Calculated properties

- NaCuSe2 (Pnnm, #58): r²SCAN E_form -0.60 eV/atom
- Mg4S5O18 (P-1, #2): r2SCAN+rVV10 shear modulus 43.2 GPa, modulus of elasticity 108 GPa
- Cs3TaS4 (Cmc2_1, #36): r2SCAN+rVV10 mass density 4.08 g/cm³, formation energy with respect to competing phases 42 meV atom⁻¹, cohesive energy 4.38 eV/atom
- ScMoO3 (R3c, #161): r²SCAN mass density 5.36 g/cm³, cohesive energy 6.39 eV/atom
- Co2(AsO4)F (I4_1/amd, #141): r2SCAN+U mass density 4.65 g/cm³
- V2SnC MAX phase: GGA-PBE compression modulus 137 GPa
- spinel MgRh2O4: HSE calculated band gap 3.12 eV
- Sr3Zn5Al (P-62m, #189): r²SCAN cell volume per atom 25.4 Å3/atom
- Rb2NaVO4 (P-42_1m, #113): HSE calculated minimum direct band gap 5.27 eV
- Hf3WPt4In2 (Cmmm): r²SCAN mass density 15.55 g/cm³, formation energy with respect to competing phases 152 meV atom⁻¹, cohesive energy 6.22 eV/atom, DOS(E_F) 0.39 per eV per atom
- ThNi8BeSi4 (I4/mcm, #140): GGA-PBEsol cell volume per atom 11.9 Å3/atom
- CsLuPoTe (I212121): HSEsol cell volume per atom 48.2 Å3/atom
- CuMgMn3Ti3O12 (P1, #1): r²SCAN E_form -2.58 eV/atom
- AgAl3S5 (P3m1): r2SCANh cell volume per atom 20.4 Å3/atom
- Zr2Ti (P-62m): r²SCAN E_form 0.07 eV/atom
- BaIrH7 (Imm2, #44): r²SCAN mass density 5.19 g/cm³, cohesive energy 3.27 eV/atom